First-principles data

* BaSr<sub>2</sub>Ca<sub>2</sub>Si<sub>2</sub>N<sub>6</sub> (space group C2/c): DD-r2SCANH with spin-orbit coupling calculated E<sub>gap</sub> 3.4 eV
* Hf2Zr5B4N4 (space group R3m): r²SCAN (remark: the magnetic order is undecided) maximum on-site magnetic moment 0.09 μB, magnetic polarization J 0.04 T, absolute DOS spin polarization at E<sub>F</sub> 22 %
* LiYMgB<sub>2</sub>N<sub>4</sub> (space group P2/m): r²SCAN elastic shear modulus 37 GPa, Young's modulus (Y) 100 GPa
* HfPd2Zn (space group I4/mmm): r²SCAN volume per atom 16 Å^3/atom
* (100) LiNiIn<sub>2</sub> surface (space group Fm-3m), spin-restricted: r2SCAN+rVV10 γ<sub>surf</sub> 1.1 J/m^2
* Sc3B4Br (space group P-6m2): r²SCAN net magnetization 0.0 μ_B/atom
* RbDyO<sub>2</sub> (space group P6<sub>3</sub>/mmc): HSE06 (remark: 4f moments left out) net magnetization 0.0 μ_B/atom
* (11-20) CaAg<sub>3</sub>HfTa<sub>3</sub>O<sub>12</sub> surface (space group R3c): r²SCAN γ<sub>surf</sub> 2.2 J/m^2